Computed values

hydrolysis by water of the Si-Si bond of SiH3-SiH3 in aqueous solution (cluster model of silicon), 6 additional explicit water molecules, pure water, associative mechanism
functional: PBE0-D3(BJ)/SMD//B3LYP-D4
remark: this method missed its lab check; the change with temperature is unreliable
decadic logarithm of the Eyring–Polanyi rate per bond in s⁻¹ at 80 °C in neat water: -5.5
decadic logarithm of the Eyring–Polanyi rate per bond in s⁻¹ at 160 °C in neat water: -3.6

aqueous oxidation of the Si-H bond of Si(CH3)3-H (a cluster model of hydrogen-rich SiC or SiCO) by HO2⁻, microsolvated by 3 additional H2O, c(etchant) = 1 mol/L, oxidation in multiple steps
functional: DLPNO-CCSD(T)/CBS//B3LYP-D4 plus ωB97M-V/SMD solvation
remark: this method missed its lab check; the change with temperature is unreliable
log10 of the Eyring rate constant per bond (s⁻¹) at 80 °C and 1 M etchant: -4.5

the aqueous cleavage of the Si-O bond of Si(OSiH3)(OH)2-OSiH3 (a cluster model of SiO2) by acid hydrolysis with H3O⁺, 2 further explicit waters, etchant at 1 mol/L, associative path
functional: LC-ωPBE-D3(BJ)/SMD//B3LYP-D4
remark: this method missed its lab check; the change with temperature is unreliable; probably too high, as the hydronium must stay beside the bond
log10 of the Eyring rate constant per bond (s⁻¹) at 80 °C and 1 M etchant: -1.3
log10 of the Eyring rate constant per bond (s⁻¹) at 160 °C and 1 M etchant: -0.3

the aqueous cleavage of the Si-N bond of Si(CH3)(OH)2-NHSiH3 (a cluster model of SiCN) by H2PO4⁻, 3 further explicit waters, etchant at 1 mol/L, associative path
functional: r2SCAN-D4/SMD//B3LYP-D4
remark: this method missed its lab check; the change with temperature is unreliable; ωB97M-V's Si-N barriers are far below those from measured etch rates
log10 of the Eyring rate constant per bond (s⁻¹) at 80 °C and 1 M etchant: 2.7
log10 of the Eyring rate constant per bond (s⁻¹) at 160 °C and 1 M etchant: 2.5

Hf–O bond scission in Hf(OH)3-OHf(OH)3, a molecular model of HfO2, via acidic hydrolysis with H3O⁺ in water, 6 more waters included explicitly, 1 mol dm⁻³ etchant, proceeds by hydrolysis
functional: ωB97M-V/C-PCM//B3LYP-D4
remark: this method missed its lab check; the change with temperature is unreliable; the metal has fewer neighbors than in many solids, so may react far more easily than its film; the metal may hold too few waters; ωB97M-V's barriers on metals are below measured ones; forms with a further bridge, which can be much lower, were left out
log10 of the Eyring rate constant per bond (s⁻¹) at 80 °C and 1 M etchant: 0.8
log10 of the Eyring rate constant per bond (s⁻¹) at 160 °C and 1 M etchant: 3.1

the aqueous cleavage of the Si-O bond of Si(OH)3-OHf(OH)3 (a cluster model of a silicate of Hf) by HF2⁻, 3 further explicit waters, etchant at 1 mol/L, associative path
functional: PBE0-D3(BJ)/SMD//B3LYP-D4
remark: this method missed its lab check; the change with temperature is unreliable; the metal has fewer neighbors than in many solids, so may react far more easily than its film; the metal may hold too few waters; forms with a further bridge, which can be much lower, were left out
log10 of the Eyring rate constant per bond (s⁻¹) at 80 °C and 1 M etchant: 3.0

Si-O bond breaking by HF2⁻ in the water-solvated Si(CH3)(OH)2-OSiH3 cluster model of a low-permittivity organosilicate, 1 extra explicit H2O, 1 M etchant, associative mechanism
functional: ωB97M-V/C-PCM//B3LYP-D4
remark: this method missed its lab check; the change with temperature is unreliable; with so few waters the barrier may be far off
log10 of the Eyring rate constant per bond (s⁻¹) at 80 °C and 1 M etchant: 3.3

acid hydrolysis of the Si–F bond in Si(OH)3-F by aqueous H3O⁺, explicit solvation by 2 further H2O, 1 mol dm⁻³ etchant, by an associative mechanism
functional: PBE0-D3(BJ)/SMD//B3LYP-D4
remark: this method missed its lab check; the change with temperature is unreliable; probably too high, as the hydronium must stay beside the bond
log10 of the Eyring rate constant per bond (s⁻¹) at 80 °C and 1 M etchant: -1.5
log10 of the Eyring rate constant per bond (s⁻¹) at 160 °C and 1 M etchant: -0.3

Si-O bond-breaking step in the wet etch of Si(CH3)2(OH)-OSiH3 (low-k organosilicate glass cluster model) by aqueous HF with HCl, with 3 extra water molecules treated explicitly, 1 mol L⁻¹ preassembled etchant, via an associative pathway
functional: ωB97M-V/C-PCM//B3LYP-D4
remark: this method missed its lab check; the change with temperature is unreliable
per-bond log10 TST rate (rate in s⁻¹) for 1 M preassociated etchant at T = 80 °C: 1.8

the aqueous cleavage of the Al-O bond of Al(OH)2(H2O)-OAl(OH)2(H2O) (a cluster model of Al2O3) by H2PO4⁻, 3 further explicit waters, etchant at 1 mol/L, a path on which the metal first binds the new group
functional: r2SCAN-D4/SMD//B3LYP-D4
remark: this method missed its lab check; the change with temperature is unreliable; the metal has fewer neighbors than in many solids, so may react far more easily than its film; the metal may hold too few waters; ωB97M-V's barriers on metals are below measured ones; forms with a further bridge, which can be much lower, were left out
log10 of the Eyring rate constant per bond (s⁻¹) at 80 °C and 1 M etchant: 8.5
log10 of the Eyring rate constant per bond (s⁻¹) at 160 °C and 1 M etchant: 9.3

the aqueous cleavage of the Si-O bond of Si(CH3)(OH)2-OSiH3 (a cluster model of a low-k organosilicate) by F⁻, 1 further explicit water, etchant at 1 mol/L, associative path
functional: PBE0-D3(BJ)/SMD//B3LYP-D4
remark: this method missed its lab check; the change with temperature is unreliable; with so few waters the barrier may be far off
log10 of the Eyring rate constant per bond (s⁻¹) at 80 °C and 1 M etchant: 6.0

SiH2(OH)-H + CH3CO3H reaction (Si–H oxidation, aqueous), microsolvated by 3 additional H2O, c(etchant) = 1 mol/L, oxidation in multiple steps
functional: ωB97M-V/C-PCM//B3LYP-D4
remark: this method missed its lab check; the change with temperature is unreliable
log10 of the Eyring rate constant per bond (s⁻¹) at 80 °C and 1 M etchant: -3.9

cleavage of the Si–Si bond in the Si cluster model Si(SiH3)(OH)2-SiH3 by aqueous F⁻, explicit solvation by 6 further H2O, 1 mol dm⁻³ etchant, by an associative mechanism
functional: LC-ωPBE-D3(BJ)/SMD//B3LYP-D4
remark: this method missed its lab check; the change with temperature is unreliable
log10 of the Eyring rate constant per bond (s⁻¹) at 80 °C and 1 M etchant: 3.1

HF-mediated Zr–O bond scission in the ZrO2 model cluster Zr(OH)3-OZr(OH)3 in water, no further explicit waters, etchant at 1 mol/L, a path on which the metal first binds the new group
functional: r2SCAN-D4/SMD//B3LYP-D4
remark: this method missed its lab check; the change with temperature is unreliable; the metal has fewer neighbors than in many solids, so may react far more easily than its film; the metal may hold too few waters; ωB97M-V's barriers on metals are below measured ones; forms with a further bridge, which can be much lower, were left out
log10 of the Eyring rate constant per bond (s⁻¹) at 80 °C and 1 M etchant: 4.6

the aqueous oxidation of the Si-Si bond of SiF2-Si on an edge of a ten-atom cage cut from silicon and capped with H, as on a (100) face (a cluster model of silicon) by H2O2 with HF, 3 further explicit waters, etchant at 1 mol/L, its parts already together, multistep oxidation
functional: r2SCAN-D4/SMD//B3LYP-D4
remark: this method missed its lab check; the change with temperature is unreliable
per-bond log10 TST rate (rate in s⁻¹) for 1 M preassociated etchant at T = 80 °C: 6.3

aqueous-phase Ti–O bond breaking by the HF2⁻ anion in titanium silicate modeled by the Ti(OSiH3)2(OH)-OSiH3 cluster, 3 additional explicit water molecules, 1 M etchant, pathway in which the metal first binds the incoming group
functional: ωB97M-V/C-PCM//B3LYP-D4
remark: this method missed its lab check; the change with temperature is unreliable; rough, as its top isn't a saddle; the metal has fewer neighbors than in many solids, so may react far more easily than its film; the metal may hold too few waters; ωB97M-V's barriers on metals are below measured ones; forms with a further bridge, which can be much lower, were left out
log10 of the Eyring rate constant per bond (s⁻¹) at 80 °C and 1 M etchant: 5.8

HF-mediated Ge–Si bond scission in the SiGe model cluster GeH2F-SiH3 in water, 3 extra explicit H2O, [etchant] = 1 M, direct route, no adduct
functional: ωB97M-V/C-PCM//B3LYP-D4
remark: this method missed its lab check; the change with temperature is unreliable; ωB97M-V's barriers for Ge and SiGe are far above those from measured etch rates
log10 of the Eyring rate constant per bond (s⁻¹) at 80 °C and 1 M etchant: -14.2

the aqueous oxidation of the Si-Si bond of SiH2(SiH3)-SiH3 (a cluster model of silicon) by HO2⁻, 4 further explicit waters, etchant at 1 mol/L, multistep oxidation
functional: DLPNO-CCSD(T)/CBS//B3LYP-D4 plus ωB97M-V/SMD solvation
remark: this method missed its lab check; the change with temperature is unreliable
log10 of the Eyring rate constant per bond (s⁻¹) at 80 °C and 1 M etchant: 5.2

Al-O bond-breaking reaction in wet etching of Al silicate (cluster model [Al(OH)3-OSi(OH)3]⁻) by aqueous HCl, microsolvated by 3 additional H2O, c(preassociated etchant) = 1 mol/L, entering ligand first adds to the metal center
functional: LC-ωPBE-D3(BJ)/SMD//B3LYP-D4
remark: this method missed its lab check; the metal has fewer neighbors than in many solids, so may react far more easily than its film; the metal may hold too few waters; ωB97M-V's barriers on metals are below measured ones; forms with a further bridge, which can be much lower, were left out
per-bond log10 TST rate (rate in s⁻¹) for 1 M preassociated etchant at T = 25 °C: 4.4

H2PO4⁻-induced splitting of Si(CH3)3-NHSiH3 (SiCN model cluster) at its Si–N bond under aqueous conditions, 3 extra explicit H2O, [etchant] = 1 M, direct route, no adduct
functional: LC-ωPBE-D3(BJ)/SMD//B3LYP-D4
remark: this method missed its lab check; the change with temperature is unreliable; ωB97M-V's Si-N barriers are far below those from measured etch rates
log10 of the Eyring rate constant per bond (s⁻¹) at 80 °C and 1 M etchant: -1.0
log10 of the Eyring rate constant per bond (s⁻¹) at 160 °C and 1 M etchant: -0.2

In-As bond oxidation in an aqueous medium with H2O2 as the oxidizing agent (InAs represented by an In(OH)2(H2O)-AsH2 cluster), microsolvated by 6 additional H2O, c(etchant) = 1 mol/L, oxidation in multiple steps
functional: LC-ωPBE-D3(BJ)/SMD//B3LYP-D4
remark: this method missed its lab check; the change with temperature is unreliable; the metal has fewer neighbors than in many solids, so may react far more easily than its film; the metal may hold too few waters; ωB97M-V's barriers on metals are below measured ones
log10 of the Eyring rate constant per bond (s⁻¹) at 80 °C and 1 M etchant: -9.9

the aqueous cleavage of the W-O bond of WO2(OH)-OWO2OH (a cluster model of WO3) by HF, 3 further explicit waters, etchant at 1 mol/L, a path on which the metal first binds the new group
functional: r2SCAN-D4/SMD//B3LYP-D4
remark: this method missed its lab check; the change with temperature is unreliable; the metal has fewer neighbors than in many solids, so may react far more easily than its film; the metal may hold too few waters; ωB97M-V's barriers on metals are below measured ones; forms with a further bridge, which can be much lower, were left out
log10 of the Eyring rate constant per bond (s⁻¹) at 80 °C and 1 M etchant: 6.0

HF2⁻-induced splitting of GeH2(SiH3)-SiH3 (SiGe model cluster) at its Ge–Si bond under aqueous conditions, no further explicit waters, etchant at 1 mol/L, direct path with no adduct
functional: r2SCAN-D4/SMD//B3LYP-D4
remark: this method missed its lab check; the change with temperature is unreliable; with so few waters the barrier may be far off; ωB97M-V's barriers for Ge and SiGe are far above those from measured etch rates
log10 of the Eyring rate constant per bond (s⁻¹) at 80 °C and 1 M etchant: -8.4

aqueous oxidation of the Si-Si bond of SiH-Si at a corner of a ten-atom cage cut from silicon and capped with H, as on a (111) face (a cluster model of silicon) by H2O2 with F⁻, stepwise oxidation by 1 molar preassociated etchant with 3 added explicit waters
functional: ωB97M-V/C-PCM//B3LYP-D4
remark: this method missed its lab check; the change with temperature is unreliable
per-bond log10 TST rate (rate in s⁻¹) for 1 M preassociated etchant at T = 80 °C: -3.5

aqueous cleavage of the Si-O bond of Si(OH)2-O in the ring Si(OH)2O(SiH2O) (a cluster model of strained SiO2) by HO2⁻ (keeping its O-O bond), explicit solvation by 3 further H2O, 1 mol dm⁻³ etchant, by an associative mechanism
functional: DLPNO-CCSD(T)/CBS//B3LYP-D4 plus ωB97M-V/SMD solvation
remark: this method missed its lab check; the change with temperature is unreliable; another of the molecules may react from a side branch more easily
log10 of the Eyring rate constant per bond (s⁻¹) at 80 °C and 1 M etchant: 7.0

the aqueous cleavage of the Zr-O bond of ZrF3-OSi(OH)3 (a cluster model of a silicate of Zr) by F⁻, 3 further explicit waters, etchant at 1 mol/L, a path on which the metal first binds the new group
functional: r2SCAN-D4/SMD//B3LYP-D4
remark: this method missed its lab check; the change with temperature is unreliable; rough, as its top isn't a saddle; the metal has fewer neighbors than in many solids, so may react far more easily than its film; the metal may hold too few waters; ωB97M-V's barriers on metals are below measured ones; forms with a further bridge, which can be much lower, were left out
log10 of the Eyring rate constant per bond (s⁻¹) at 80 °C and 1 M etchant: 6.0

Si–N bond scission by NH4⁺/HF2⁻ in water for the Si(NHSiH3)(NH2)2-NHSiH3 cluster model of silicon nitride, with 3 extra water molecules treated explicitly, 1 mol L⁻¹ preassembled etchant, via an associative pathway
functional: r2SCAN-D4/SMD//B3LYP-D4
remark: this method missed its lab check; the change with temperature is unreliable; probably overstates the barrier, as another protonated group would leave first; ωB97M-V's Si-N barriers are far below those from measured etch rates
per-bond log10 TST rate (rate in s⁻¹) for 1 M preassociated etchant at T = 80 °C: 5.9

aqueous cleavage of the Si-O bond of SiF-O at a corner of the prism Si6O9, on the edge between its two triangles, whose other corners bear H (a cluster model of SiO2) by acid hydrolysis with H3O⁺, explicit solvation by 3 further H2O, 1 mol dm⁻³ etchant, by an associative mechanism
functional: PBE0-D3(BJ)/SMD//B3LYP-D4
remark: this method missed its lab check; the change with temperature is unreliable; a structure keeps a stray imaginary mode; probably too high, as the hydronium must stay beside the bond
log10 of the Eyring rate constant per bond (s⁻¹) at 80 °C and 1 M etchant: -5.2
log10 of the Eyring rate constant per bond (s⁻¹) at 160 °C and 1 M etchant: -3.8

the aqueous cleavage of the Si-Ge bond of SiH(OH)2-GeH3 (a cluster model of SiGe) by acid hydrolysis with H3O⁺, 3 further explicit waters, etchant at 1 mol/L, direct path with no adduct
functional: r2SCAN-D4/SMD//B3LYP-D4
remark: this method missed its lab check; the change with temperature is unreliable; probably too high, as the hydronium must stay beside the bond; ωB97M-V's barriers for Ge and SiGe are far above those from measured etch rates
log10 of the Eyring rate constant per bond (s⁻¹) at 80 °C and 1 M etchant: -5.7
log10 of the Eyring rate constant per bond (s⁻¹) at 160 °C and 1 M etchant: -4.2

HF-mediated Sn–O bond scission in the SnO2 model cluster Sn(OH)2F-OSn(OH)3 in water, 3 additional explicit water molecules, 1 M etchant, pathway in which the metal first binds the incoming group
functional: LC-ωPBE-D3(BJ)/SMD//B3LYP-D4
remark: this method missed its lab check; the change with temperature is unreliable; the metal has fewer neighbors than in many solids, so may react far more easily than its film; the metal may hold too few waters; ωB97M-V's barriers on metals are below measured ones; forms with a further bridge, which can be much lower, were left out
log10 of the Eyring rate constant per bond (s⁻¹) at 80 °C and 1 M etchant: 4.6

the aqueous cleavage of the Sn-O bond of SnF3-OSi(OH)3 (a cluster model of a silicate of Sn) by HCl, 3 further explicit waters, etchant at 1 mol/L, its parts already together, a path on which the metal first binds the new group
functional: r2SCAN-D4/SMD//B3LYP-D4
remark: this method missed its lab check; the change with temperature is unreliable; the metal has fewer neighbors than in many solids, so may react far more easily than its film; the metal may hold too few waters; ωB97M-V's barriers on metals are below measured ones; forms with a further bridge, which can be much lower, were left out
per-bond log10 TST rate (rate in s⁻¹) for 1 M preassociated etchant at T = 80 °C: 5.6

the aqueous cleavage of the Si-O bond of Si(OSi(OH)3)2F-OSi(OH)3 (a cluster model of SiO2) by OH⁻, 3 further explicit waters, etchant at 1 mol/L, associative path
functional: r2SCAN-D4/SMD//B3LYP-D4
remark: this method missed its lab check; rough, as its top isn't a saddle
log10 of the Eyring rate constant per bond (s⁻¹) at 25 °C and 1 M etchant: 2.2